Computed values

B₆N₅P (space group P-6m2) by r²SCAN+D3(BJ) → calculated smallest direct gap 0.463 eV
HfSi (space group Fm-3m) by optB88-vdW (remark: doubtful: it includes the strain energy of another functional's geometry) → formation energy per atom -0.5 eV/atom [experiment: HfSi (Pnma): formation enthalpy -142 kJ/mol (298 K)]